Calculated properties

amorphous InGaZnO4, O atom (bonded to 3 In and 1 Zn; 3.49 Å from the defect) at interstitial H (charge -1; as a hydroxyl; nearest metals In at 2.6 Å, Zn at 2.6 Å, Ga at 2.7 Å, Ga at 2.8 Å and In at 3.0 Å) by LAK on r²SCAN geometries (remark: such values missed their lab check; a learned potential made the glass; metals trap two of the electrons, and in HSE06 such forms are almost never as stable as charge +1; includes a lasting rearrangement of the glass) => quadrupole coupling C_Q of ¹⁷O 2.81 MHz
amorphous oxide with a metal composition of In:Ga:Zn = 5:1:3, In atom (neighbours O at 2.06, 2.09, 2.13, 2.19 and 2.34 Å; nearest metal Zn at 3.13 Å; 4.54 Å from the defect) at an O vacancy (charge +1; the missing O was bonded to 2 In and 2 Zn; nearest metals Zn at 2.0 Å, Zn at 2.0 Å, In at 2.5 Å, In at 2.7 Å and Zn at 2.8 Å) by r2SCAN meta-GGA (remark: a learned potential made the glass; it may ionize in a larger cell; this form is never the stable one in HSE06) => net s spin on the atom (in its PAW sphere) 0.004 electrons, net p spin on the atom (in its PAW sphere) 0.001 electrons, net d spin on the atom (in its PAW sphere) 0.001 electrons
amorphous Ga2O3, Ga atom (neighbours O at 1.82, 1.88, 1.89 and 1.92 Å; nearest metal Ga at 3.15 Å; 4.19 Å from the defect) at an O vacancy (charge +1; the missing O was bonded to 3 Ga; nearest metals Ga at 1.8 Å, Ga at 1.8 Å, Ga at 2.8 Å, Ga at 3.1 Å and Ga at 3.6 Å) by LAK on r²SCAN geometries (remark: not checked against measurements; a learned potential made the glass; the isotropic part lacks core polarization; this form is never the stable one in HSE06) => isotropic ⁶⁹Ga hyperfine coupling 58.4 MHz, principal ⁶⁹Ga hyperfine value (smallest in size) 55.3 MHz, principal ⁶⁹Ga hyperfine value (middle in size) 55.3 MHz, principal ⁶⁹Ga hyperfine value (largest in size) 64.7 MHz
trigonal tantalum hemicarbide in P-3m1 by r2SCAN meta-GGA => mean Bader charge of Ta 1.00 e, mean Bader charge of C -2.01 e
N–Cl bond cleavage on electron attachment to gas-phase NCl giving Cl⁻ and neutral N by ωB97M-V//ωB97X-D3(BJ) (remark: not checked against measurements) => thermochemical threshold energy at 0 K -0.75 eV
polar orthorhombic (Pca21) ZrO2 with Er on 6.25% of the cation sites and compensating vacancies on 1.56% of the O sites, (001) film at -2% biaxial strain, one quasi-random Zr30Er2O63 cell by r²SCAN+rVV10 => density 6.353 g/cm³, effective polar phonon frequency 313 cm-1
SiMe3(NMe2) adsorbed on GaN(0001), with OH on three in four of the top Ga atoms and H2O on the rest, coverage 0.95 per nm², reacted: SiC5H16N (with H from the surface, unbound) by RPBE-D3//r²SCAN+rVV10 (remark: not checked against measurements; the slab has an unscreened polarization field; the surface is metastable, as it has a lower form; other products may be lower) => reactive adsorption energy from the gas (negative if exothermic) -0.83 eV
ruthenium, diffusion of the Ti_Ru-V_Ru complex, path: the lowest for long-range travel by r2SCAN meta-GGA (remark: a rival form or path lies close; the same calculation in PBEsol missed its lab check) => migration volume (positive if pressure raises the barrier) 1.9 Å³, slope of the migration barrier with tensile biaxial strain in the (001) plane -81 meV/%, slope of the migration barrier with tensile strain under uniaxial stress along [100] (minimum over orientations) -65 meV/%, slope of the migration barrier with tensile strain under uniaxial stress along [100] (maximum over orientations) 24 meV/%